Relaxed structures from a DFT study of an O vacancy near the interface of monoclinic ZrO2(001) on amorphous SiO2

They can include metastable forms and reference structures, such as a clean host or a free molecule. Learned potentials proposed many of the starting structures, and made any amorphous part.

A periodic cell (O177Si39Zr50, charge +1, net moment 1 μB), relaxed in r2SCAN:
266
Lattice="11.5549 0 0 0.1303 11.6515 0 0 0 26.6745" pbc="T T T"
O 0.64 4.175 0.048
O 10.711 1.869 0.094
O 3.006 8.724 0.14
O 1.29 6.846 0.211
O 8.094 8.947 0.162
O 6.125 3.832 0.262
O 3.589 11.363 0.298
O 0.659 9.387 0.492
O 7.503 0.356 0.575
O 9.718 5.279 0.648
O 2.899 2.299 0.749
O 5.594 6.958 0.772
Zr 5.8 11.321 0.771
Zr 3.639 6.821 0.933
Zr 10.144 9.061 0.998
Zr 7.738 4.465 1.177
Zr 0.815 2.26 1.317
Zr 9.218 0.783 1.379
Zr 4.701 3.268 1.537
Zr 0.189 5.655 1.612
Zr 6.966 7.955 1.705
Zr 2.456 10.123 1.663
O 1.257 0.321 1.838
O 8.423 2.737 1.809
O 3.655 4.986 1.865
O 5.989 9.738 1.935
O 10.799 7.428 2.056
O 5.424 1.413 2.211
O 10.215 10.779 2.421
O 7.828 6.143 2.479
O 0.956 3.81 2.602
O 3.34 8.383 2.634
O 10.916 1.756 2.774
O 6.349 4.029 2.829
O 8.739 8.692 2.764
O 1.688 6.313 2.905
O 3.941 10.968 2.891
O 8.176 0.542 3.246
O 10.48 5.172 3.298
O 1.249 9.793 3.327
O 3.635 2.91 3.406
O 5.98 7.605 3.515
Zr 0.228 0.006 3.723
Zr 7.264 2.314 3.726
Zr 2.65 4.686 3.833
Zr 9.623 7.009 3.786
Zr 4.919 9.374 3.852
Zr 4.012 1.031 4.083
Zr 8.767 10.378 4.128
Zr 10.974 3.396 4.218
Zr 6.405 5.714 4.233
Zr 1.81 7.984 4.208
O 1.976 0.766 4.471
O 6.752 10.068 4.518
O 8.955 3.028 4.557
O 4.397 5.433 4.556
O 11.35 7.586 4.655
O 5.924 1.33 5.007
O 10.645 10.637 5.089
O 1.331 3.661 5.184
O 8.312 5.972 5.17
O 3.703 8.305 5.239
O 11.273 1.468 5.396
O 6.695 3.802 5.43
O 9.067 8.451 5.445
O 4.469 10.792 5.437
O 2.124 6.117 5.501
O 8.367 11.441 5.929
O 3.645 2.006 5.995
O 10.594 4.423 6.023
O 1.398 9.052 5.985
O 6.038 6.659 6.113
Zr 1.624 1.729 6.388
Zr 8.565 4.081 6.44
Zr 10.968 8.674 6.444
Zr 6.373 11.032 6.379
Zr 3.999 6.397 6.486
Zr 9.997 0.411 6.772
Zr 5.373 2.76 6.767
Zr 3.159 9.721 6.838
Zr 0.795 5.092 6.885
Zr 7.795 7.403 6.865
O 2.192 11.525 7.129
O 9.09 2.258 7.215
O 4.441 4.558 7.217
O 6.832 9.207 7.193
O 11.457 6.91 7.34
O 6.268 1.057 7.694
O 10.976 10.362 7.714
O 1.679 3.369 7.795
O 8.659 5.697 7.841
O 4.056 8.016 7.859
O 0.127 1.276 8.034
O 4.859 10.583 8.027
O 7.101 3.64 8.061
O 2.501 5.942 8.135
O 9.464 8.24 8.132
O 8.866 0.057 8.562
O 4.332 2.444 8.614
O 2.022 9.352 8.587
O 11.246 4.73 8.706
O 6.729 7.081 8.762
Zr 7.996 1.883 8.994
Zr 1.118 11.189 8.99
Zr 3.376 4.231 9.087
Zr 5.737 8.874 9.058
Zr 10.341 6.565 9.197
Zr 4.747 0.597 9.365
Zr 9.466 9.914 9.444
Zr 0.178 2.907 9.468
Zr 7.178 5.247 9.52
Zr 2.534 7.606 9.562
O 2.745 0.223 9.77
O 7.481 9.569 9.848
O 9.735 2.413 9.978
O 5.168 4.919 9.961
O 0.561 7.133 10.05
O 6.644 0.844 10.323
O 11.348 10.207 10.296
O 2.05 3.195 10.396
O 9.044 5.413 10.487
O 4.471 7.799 10.493
O 7.417 3.309 10.611
O 5.21 10.304 10.624
O 0.488 0.987 10.657
O 2.89 5.636 10.737
O 9.798 7.963 10.858
O 4.357 1.63 11.154
O 2.141 8.931 11.206
O 9.044 11.07 11.213
O 11.353 3.903 11.351
O 6.786 6.175 11.641
Zr 2.344 1.207 11.655
Zr 9.3 3.653 11.696
Zr 7.139 10.539 11.728
Zr 4.778 5.959 11.754
Zr 0.135 8.323 11.85
Zr 6.184 2.216 11.873
Zr 10.834 11.643 11.947
Zr 3.897 9.541 12.015
Zr 1.58 4.636 12.136
Zr 8.51 7.095 12.533
O 7.627 8.839 12.52
O 3.073 11.235 12.471
O 5.043 3.866 12.591
O 1.514 6.943 12.684
O 11.05 9.919 12.813
O 9.712 1.679 12.936
O 7.276 0.703 12.982
O 2.57 2.913 12.959
O 7.671 3.117 13.13
O 4.057 7.774 13.121
O 9.462 4.968 13.203
O 5.534 10.622 13.191
O 0.695 0.605 13.278
O 10.61 7.106 13.322
O 3.336 5.444 13.38
Si 4.033 3.112 13.646
O 4.778 1.595 13.707
Si 2.769 6.935 13.703
Si 8.304 1.752 13.75
O 0.503 4.825 13.759
Si 10.694 5.607 14.067
Si 5.068 0.058 14.344
O 1.603 9.843 14.361
O 8.246 6.993 14.526
Si 0.852 11.322 14.589
O 3.941 3.586 15.14
O 2.352 7.437 15.187
O 3.989 11.061 15.158
O 10.924 11.052 15.231
O 8.224 1.76 15.37
O 6.155 0.318 15.494
O 10.504 5.346 15.658
Si 1.652 8.828 15.65
O 1.577 0.357 15.802
O 9.101 9.171 15.782
Si 8.408 7.697 15.958
O 0.115 8.659 16.102
Si 10.513 9.811 16.206
Si 6.91 1.469 16.325
Si 2.966 11.162 16.388
O 6.001 2.807 16.561
Si 4.591 3.635 16.603
O 6.936 7.836 16.583
O 2.506 9.643 16.774
O 4.721 5.206 16.939
O 9.25 6.924 17.141
Si 10.434 5.822 17.203
O 3.472 0.294 17.634
O 3.48 2.963 17.558
O 0.312 6.452 17.623
O 10.479 10.343 17.718
O 7.275 0.851 17.766
O 4.7 7.813 17.753
O 6.459 10.024 17.84
Si 6.209 8.433 17.875
Si 4.313 6.266 18.099
Si 3.073 1.664 18.41
O 10.167 4.687 18.379
O 2.758 6.173 18.473
Si 7.134 11.208 18.721
O 1.502 1.627 18.756
Si 1.244 6.407 18.941
O 6.783 7.928 19.32
Si 10.163 10.67 19.256
O 5.226 5.807 19.352
O 8.557 10.856 19.41
O 10.883 0.326 19.673
O 3.974 1.732 19.729
Si 10.863 4.368 19.846
O 1.114 7.797 19.765
O 0.706 5.197 19.883
O 6.026 11.47 19.863
Si 0.456 1.43 19.98
O 11.209 2.82 20.139
Si 6.323 6.645 20.182
O 10.636 9.47 20.226
O 7.599 5.721 20.492
Si 4.95 0.842 20.643
Si 11.6 8.341 20.876
O 9.918 4.818 21.098
O 1.333 0.963 21.284
O 5.991 1.922 21.254
O 3.913 0.014 21.613
O 5.599 7.046 21.591
Si 8.459 5.1 21.706
O 5.234 4.431 21.886
O 0.945 8.98 22.077
Si 6.208 3.173 22.23
O 7.736 3.716 22.225
Si 2.507 0.499 22.305
Si 5.082 5.89 22.596
O 8.448 6.177 22.946
O 3.004 1.824 23.128
O 3.571 6.073 23.099
O 2.004 11.003 23.31
Si 1.036 9.678 23.517
O 5.678 2.578 23.65
O 6.028 5.898 23.922
Si 4.139 2.45 24.103
O 11.1 10.001 24.065
Si 7.45 6.6 24.166
O 10.387 0.743 24.436
O 1.473 5.273 24.362
O 7.285 8.187 24.392
O 0.11 2.99 24.466
Si 3.071 5.381 24.48
O 3.616 3.862 24.628
O 8.53 10.44 24.558
O 1.561 8.626 24.654
O 10.544 5.312 24.872
Si 10.041 10.892 24.882
Si 0.333 4.461 25.124
Si 11.395 1.644 25.283
O 4.175 1.426 25.369
Si 7.479 9.478 25.364
O 8.085 6.005 25.572
O 1.361 1.108 25.785
O 3.58 6.166 25.763
O 6.124 10.247 25.765
Si 9.685 6.156 25.938
O 10.21 7.653 26.115
Si 1.512 8.33 26.242
Si 2.926 1.08 26.326
O 10.123 10.88 26.511

A periodic cell (O177Si39Zr50), relaxed in r2SCAN:
266
Lattice="11.5549 0 0 0.1303 11.6515 0 0 0 26.6745" pbc="T T T"
O 0.639 4.177 0.046
O 10.7 1.877 0.091
O 3.005 8.727 0.14
O 1.293 6.854 0.213
O 8.091 8.95 0.165
O 6.115 3.832 0.26
O 3.579 11.365 0.299
O 0.658 9.387 0.487
O 7.491 0.366 0.575
O 9.716 5.276 0.657
O 2.895 2.296 0.755
O 5.59 6.955 0.78
Zr 5.794 11.322 0.752
Zr 3.63 6.821 0.92
Zr 10.144 9.063 0.989
Zr 7.728 4.474 1.168
Zr 0.808 2.265 1.309
Zr 9.216 0.785 1.372
Zr 4.692 3.27 1.532
Zr 0.187 5.66 1.603
Zr 6.962 7.961 1.7
Zr 2.446 10.122 1.656
O 1.244 0.32 1.838
O 8.409 2.744 1.804
O 3.643 4.987 1.864
O 5.977 9.742 1.928
O 10.799 7.433 2.061
O 5.418 1.418 2.217
O 10.212 10.783 2.426
O 7.825 6.148 2.479
O 0.952 3.815 2.6
O 3.334 8.387 2.637
O 10.902 1.763 2.768
O 6.34 4.038 2.826
O 8.735 8.697 2.764
O 1.681 6.317 2.909
O 3.929 10.972 2.893
O 8.173 0.548 3.247
O 10.479 5.177 3.302
O 1.242 9.796 3.329
O 3.632 2.915 3.41
O 5.981 7.614 3.518
Zr 0.222 0.012 3.716
Zr 7.257 2.32 3.715
Zr 2.644 4.69 3.829
Zr 9.62 7.013 3.78
Zr 4.912 9.379 3.846
Zr 4.01 1.034 4.078
Zr 8.764 10.383 4.123
Zr 10.969 3.399 4.211
Zr 6.402 5.72 4.227
Zr 1.806 7.988 4.205
O 1.972 0.773 4.469
O 6.747 10.078 4.512
O 8.949 3.035 4.552
O 4.393 5.442 4.552
O 11.346 7.59 4.657
O 5.922 1.333 5.008
O 10.642 10.639 5.091
O 1.328 3.663 5.183
O 8.309 5.975 5.17
O 3.7 8.308 5.24
O 11.268 1.471 5.394
O 6.689 3.806 5.428
O 9.062 8.453 5.444
O 4.465 10.794 5.437
O 2.121 6.118 5.502
O 8.365 11.441 5.93
O 3.643 2.007 5.997
O 10.591 4.422 6.024
O 1.395 9.051 5.988
O 6.036 6.659 6.114
Zr 1.621 1.732 6.382
Zr 8.562 4.084 6.434
Zr 10.964 8.677 6.441
Zr 6.37 11.035 6.374
Zr 3.996 6.399 6.482
Zr 9.995 0.413 6.769
Zr 5.372 2.761 6.762
Zr 3.157 9.723 6.835
Zr 0.792 5.094 6.882
Zr 7.793 7.404 6.862
O 2.186 11.526 7.125
O 9.085 2.259 7.21
O 4.436 4.559 7.213
O 6.826 9.207 7.188
O 11.453 6.911 7.339
O 6.267 1.059 7.693
O 10.975 10.365 7.714
O 1.678 3.372 7.795
O 8.659 5.698 7.841
O 4.056 8.018 7.858
O 0.124 1.28 8.033
O 4.856 10.586 8.025
O 7.1 3.643 8.061
O 2.5 5.945 8.134
O 9.462 8.243 8.13
O 8.868 0.061 8.563
O 4.333 2.448 8.614
O 2.025 9.357 8.59
O 11.247 4.733 8.707
O 6.731 7.084 8.764
Zr 7.996 1.886 8.992
Zr 1.117 11.194 8.988
Zr 3.375 4.234 9.085
Zr 5.737 8.877 9.055
Zr 10.339 6.569 9.196
Zr 4.747 0.6 9.363
Zr 9.47 9.916 9.443
Zr 0.178 2.909 9.468
Zr 7.179 5.248 9.521
Zr 2.536 7.608 9.562
O 2.743 0.232 9.764
O 7.481 9.577 9.84
O 9.734 2.419 9.975
O 5.169 4.922 9.958
O 0.563 7.133 10.046
O 6.644 0.845 10.322
O 11.351 10.211 10.294
O 2.051 3.197 10.395
O 9.046 5.414 10.487
O 4.474 7.801 10.493
O 7.416 3.31 10.612
O 5.209 10.305 10.62
O 0.487 0.991 10.657
O 2.891 5.637 10.735
O 9.801 7.965 10.852
O 4.358 1.631 11.152
O 2.144 8.927 11.208
O 9.046 11.07 11.213
O 11.354 3.901 11.351
O 6.786 6.171 11.642
Zr 2.344 1.21 11.656
Zr 9.301 3.654 11.7
Zr 7.14 10.541 11.725
Zr 4.778 5.958 11.755
Zr 6.184 2.215 11.875
Zr 0.136 8.316 11.851
Zr 3.901 9.539 12.017
Zr 10.837 11.641 11.952
Zr 1.581 4.637 12.139
Zr 8.509 7.093 12.544
O 7.619 8.837 12.508
O 3.075 11.233 12.457
O 5.044 3.867 12.589
O 1.517 6.936 12.681
O 11.048 9.912 12.804
O 9.713 1.679 12.936
O 7.279 0.704 12.979
O 2.574 2.914 12.961
O 7.672 3.115 13.131
O 4.058 7.769 13.118
O 9.467 4.962 13.209
O 5.537 10.627 13.184
O 0.704 0.598 13.274
O 10.61 7.099 13.317
O 3.338 5.443 13.379
O 4.782 1.598 13.703
Si 4.037 3.115 13.652
Si 2.768 6.933 13.706
Si 8.305 1.751 13.755
O 0.502 4.821 13.757
Si 10.695 5.605 14.08
Si 5.073 0.06 14.344
O 1.606 9.836 14.357
O 8.242 6.992 14.523
Si 0.858 11.316 14.591
O 3.951 3.594 15.142
O 3.989 11.06 15.144
O 2.348 7.436 15.184
O 10.925 11.053 15.212
O 8.223 1.757 15.371
O 6.16 0.319 15.49
O 10.514 5.358 15.667
Si 1.651 8.826 15.658
O 1.584 0.351 15.799
O 9.109 9.167 15.75
Si 8.417 7.7 15.961
O 0.114 8.672 16.103
Si 10.508 9.822 16.211
Si 6.91 1.466 16.335
Si 2.976 11.159 16.387
O 6.003 2.807 16.556
Si 4.594 3.639 16.614
O 6.944 7.845 16.578
O 2.521 9.64 16.766
O 4.725 5.205 16.954
O 9.258 6.926 17.133
Si 10.455 5.834 17.226
O 3.499 0.294 17.618
O 3.482 2.952 17.553
O 0.329 6.458 17.631
O 10.443 10.377 17.699
O 7.266 0.848 17.772
O 4.713 7.81 17.754
O 6.467 10.022 17.847
Si 6.219 8.431 17.882
Si 4.305 6.27 18.117
Si 3.082 1.652 18.413
O 10.168 4.691 18.383
O 2.757 6.179 18.474
Si 7.152 11.199 18.737
O 1.517 1.59 18.75
Si 1.241 6.445 18.987
O 6.798 7.921 19.321
Si 10.185 10.628 19.28
O 5.236 5.81 19.36
O 8.567 10.858 19.418
O 10.877 0.325 19.657
O 3.991 1.724 19.723
Si 10.886 4.362 19.846
O 1.103 7.796 19.814
O 0.739 5.154 19.856
O 6.032 11.461 19.872
Si 0.457 1.407 19.973
O 11.23 2.807 20.117
Si 6.342 6.64 20.186
O 10.662 9.443 20.203
O 7.61 5.709 20.499
Si 4.954 0.832 20.651
Si 11.435 8.15 20.986
O 9.919 4.741 21.104
O 1.34 0.962 21.284
O 5.99 1.914 21.267
O 3.916 0.012 21.621
O 5.619 7.039 21.599
Si 8.482 5.089 21.707
O 5.232 4.423 21.892
O 0.932 9.038 22.035
Si 6.213 3.169 22.236
O 7.735 3.712 22.236
Si 2.5 0.484 22.31
Si 5.086 5.885 22.595
O 8.447 6.146 22.967
O 3.006 1.819 23.13
O 3.575 6.069 23.097
O 2.007 11.019 23.347
Si 1.035 9.663 23.471
O 5.678 2.578 23.66
O 6.019 5.894 23.934
Si 4.137 2.448 24.099
O 11.125 10 24.119
Si 7.448 6.584 24.167
O 10.371 0.748 24.441
O 1.472 5.277 24.367
O 7.288 8.172 24.401
O 0.109 2.991 24.464
Si 3.07 5.378 24.471
O 3.608 3.857 24.632
O 1.571 8.62 24.642
O 8.534 10.436 24.565
O 10.536 5.303 24.881
Si 10.048 10.888 24.884
Si 0.331 4.462 25.118
Si 11.387 1.646 25.278
O 4.175 1.43 25.377
Si 7.483 9.47 25.357
O 8.075 5.995 25.59
O 1.351 1.12 25.799
O 3.581 6.158 25.761
O 6.126 10.24 25.76
Si 9.677 6.148 25.941
O 10.201 7.644 26.13
Si 1.512 8.336 26.22
Si 2.921 1.082 26.323
O 10.109 10.891 26.523

A periodic cell (O177Si39Zr50, charge +1, net moment 1 μB), relaxed in r2SCAN:
266
Lattice="11.5549 0 0 0.1303 11.6515 0 0 0 26.6745" pbc="T T T"
O 10.709 1.863 0.093
O 0.633 4.17 0.05
O 3.002 8.717 0.14
O 1.285 6.84 0.213
O 8.089 8.947 0.164
O 6.12 3.83 0.264
O 3.584 11.358 0.3
O 0.656 9.383 0.492
O 7.498 0.354 0.576
O 9.714 5.277 0.651
O 2.892 2.295 0.753
O 5.593 6.955 0.771
Zr 5.795 11.32 0.773
Zr 3.639 6.816 0.932
Zr 10.14 9.059 0.999
Zr 7.733 4.464 1.178
Zr 0.809 2.259 1.319
Zr 9.214 0.78 1.38
Zr 4.697 3.265 1.538
Zr 0.185 5.652 1.615
Zr 6.963 7.952 1.706
Zr 2.453 10.119 1.663
O 1.252 0.317 1.837
O 8.419 2.736 1.81
O 3.653 4.983 1.869
O 5.985 9.735 1.935
O 10.795 7.426 2.057
O 5.42 1.411 2.212
O 10.212 10.777 2.422
O 7.825 6.14 2.482
O 0.954 3.807 2.605
O 3.338 8.38 2.636
O 10.912 1.754 2.775
O 6.346 4.026 2.832
O 8.736 8.69 2.763
O 1.684 6.31 2.908
O 3.938 10.966 2.892
O 8.173 0.541 3.247
O 10.477 5.17 3.301
O 1.246 9.791 3.328
O 3.634 2.908 3.408
O 5.977 7.603 3.516
Zr 0.226 0.004 3.723
Zr 7.263 2.314 3.728
Zr 2.648 4.684 3.834
Zr 9.62 7.008 3.787
Zr 4.917 9.372 3.853
Zr 4.011 1.028 4.084
Zr 8.765 10.377 4.128
Zr 10.972 3.394 4.22
Zr 6.404 5.713 4.236
Zr 1.809 7.981 4.209
O 1.974 0.766 4.47
O 6.751 10.067 4.518
O 8.954 3.027 4.559
O 4.396 5.432 4.558
O 11.349 7.585 4.654
O 5.923 1.329 5.008
O 10.643 10.636 5.088
O 1.33 3.66 5.186
O 8.311 5.971 5.173
O 3.703 8.303 5.241
O 11.272 1.468 5.394
O 6.695 3.801 5.433
O 9.065 8.45 5.444
O 4.468 10.791 5.437
O 2.124 6.116 5.502
O 8.366 11.44 5.929
O 3.645 2.005 5.997
O 10.593 4.421 6.025
O 1.397 9.05 5.985
O 6.038 6.657 6.114
Zr 1.623 1.73 6.387
Zr 8.565 4.081 6.442
Zr 10.967 8.673 6.442
Zr 6.372 11.032 6.379
Zr 3.999 6.395 6.487
Zr 9.996 0.412 6.771
Zr 5.373 2.758 6.768
Zr 3.159 9.72 6.837
Zr 0.795 5.092 6.886
Zr 7.795 7.401 6.866
O 2.191 11.524 7.125
O 9.091 2.259 7.216
O 4.441 4.556 7.219
O 6.83 9.205 7.191
O 11.456 6.908 7.337
O 6.269 1.057 7.695
O 10.976 10.363 7.71
O 1.68 3.369 7.798
O 8.661 5.695 7.847
O 4.058 8.015 7.861
O 0.127 1.278 8.031
O 4.859 10.583 8.026
O 7.103 3.64 8.066
O 2.502 5.942 8.136
O 9.464 8.24 8.127
O 8.87 0.06 8.562
O 4.333 2.444 8.616
O 2.025 9.353 8.586
O 11.247 4.731 8.709
O 6.732 7.081 8.764
Zr 8 1.886 8.997
Zr 1.121 11.191 8.985
Zr 3.377 4.23 9.089
Zr 5.739 8.874 9.057
Zr 10.341 6.566 9.194
Zr 4.75 0.597 9.365
Zr 9.469 9.915 9.438
Zr 0.18 2.907 9.47
Zr 7.179 5.247 9.526
Zr 2.538 7.606 9.56
O 2.748 0.224 9.767
O 7.483 9.572 9.842
O 9.737 2.417 9.984
O 5.171 4.92 9.963
O 0.564 7.136 10.04
O 6.649 0.845 10.323
O 11.351 10.208 10.287
O 2.052 3.194 10.399
O 9.047 5.421 10.501
O 4.474 7.798 10.497
O 0.49 0.988 10.648
O 7.423 3.312 10.619
O 5.214 10.304 10.622
O 2.892 5.633 10.738
O 9.8 7.968 10.849
O 4.363 1.63 11.156
O 2.143 8.933 11.203
O 9.047 11.069 11.208
O 11.356 3.903 11.356
O 6.785 6.175 11.644
Zr 2.346 1.208 11.651
Zr 9.306 3.657 11.707
Zr 7.142 10.538 11.724
Zr 4.778 5.959 11.756
Zr 0.14 8.323 11.837
Zr 6.191 2.214 11.875
Zr 10.836 11.645 11.937
Zr 3.9 9.541 12.014
Zr 1.585 4.633 12.141
Zr 8.516 7.093 12.524
O 7.631 8.837 12.509
O 3.084 11.237 12.466
O 5.048 3.864 12.589
O 1.515 6.937 12.67
O 11.06 9.921 12.797
O 9.719 1.677 12.933
O 7.282 0.696 12.98
O 2.58 2.91 12.964
O 7.678 3.109 13.14
O 4.049 7.781 13.129
O 9.469 4.965 13.225
O 5.538 10.613 13.191
O 0.715 0.62 13.254
O 10.616 7.109 13.309
O 3.337 5.449 13.385
Si 4.045 3.105 13.646
O 4.794 1.59 13.711
Si 2.76 6.938 13.701
Si 8.312 1.741 13.751
O 0.507 4.826 13.764
Si 10.704 5.62 14.074
Si 5.075 0.049 14.344
O 1.602 9.855 14.348
O 8.256 7.011 14.519
Si 0.858 11.338 14.565
O 3.97 3.587 15.138
O 2.314 7.442 15.178
O 3.984 11.069 15.156
O 10.908 11.088 15.162
O 8.237 1.732 15.37
O 6.168 0.286 15.495
Si 1.629 8.841 15.638
O 10.543 5.409 15.676
O 1.566 0.358 15.796
O 9.075 9.213 15.765
Si 8.4 7.729 15.946
O 11.642 8.711 16.091
Si 10.488 9.87 16.162
Si 6.928 1.431 16.328
Si 2.957 11.162 16.382
O 6.016 2.765 16.569
Si 4.619 3.611 16.601
O 6.922 7.85 16.563
O 2.494 9.642 16.765
O 4.785 5.175 16.947
O 9.243 6.973 17.136
Si 10.443 5.893 17.218
O 3.489 2.95 17.541
O 3.46 0.283 17.635
O 10.454 10.478 17.645
O 0.297 6.56 17.667
O 4.691 7.782 17.749
O 7.305 0.809 17.767
Si 6.196 8.413 17.872
O 6.442 10.005 17.863
Si 4.317 6.228 18.09
Si 3.076 1.66 18.405
O 10.184 4.748 18.386
O 2.752 6.085 18.4
Si 7.147 11.178 18.735
O 1.506 1.638 18.755
Si 1.281 6.443 18.941
Si 10.18 10.716 19.207
O 6.774 7.896 19.311
O 5.192 5.794 19.376
O 8.572 10.8 19.42
O 10.841 0.401 19.666
O 3.99 1.73 19.714
O 1.333 7.832 19.752
Si 10.872 4.43 19.856
O 0.696 5.286 19.915
O 6.049 11.468 19.88
Si 0.451 1.473 19.976
O 11.242 2.884 20.131
O 10.797 9.484 20.079
Si 6.306 6.627 20.188
O 7.578 5.699 20.497
Si 0.792 9.15 20.502
Si 4.954 0.839 20.64
O 9.914 4.847 21.107
O 1.316 0.998 21.286
O 5.985 1.92 21.263
O 3.898 0.011 21.591
O 5.594 7.041 21.6
Si 8.449 5.099 21.714
O 5.234 4.427 21.9
O 0.877 8.874 22.109
Si 6.207 3.168 22.241
O 7.738 3.709 22.236
Si 2.493 0.492 22.289
Si 5.076 5.886 22.607
O 8.432 6.179 22.95
O 3.003 1.796 23.137
O 3.564 6.069 23.104
O 1.98 10.974 23.262
Si 1.019 9.647 23.511
O 5.675 2.569 23.659
O 6.018 5.898 23.935
Si 4.135 2.438 24.107
O 11.095 9.992 24.074
Si 7.44 6.601 24.174
O 10.386 0.736 24.435
O 1.464 5.27 24.367
O 7.276 8.187 24.397
O 0.106 2.985 24.468
Si 3.062 5.372 24.481
O 3.603 3.85 24.618
O 8.525 10.44 24.561
O 1.559 8.615 24.656
O 10.534 5.304 24.875
Si 10.037 10.887 24.884
Si 0.325 4.456 25.126
Si 11.393 1.638 25.283
O 4.176 1.424 25.381
Si 7.474 9.479 25.366
O 8.078 6.005 25.578
O 1.36 1.1 25.781
O 3.575 6.149 25.768
O 6.119 10.248 25.766
Si 9.679 6.152 25.941
O 10.205 7.65 26.117
Si 1.507 8.323 26.244
Si 2.922 1.075 26.331
O 10.119 10.877 26.514
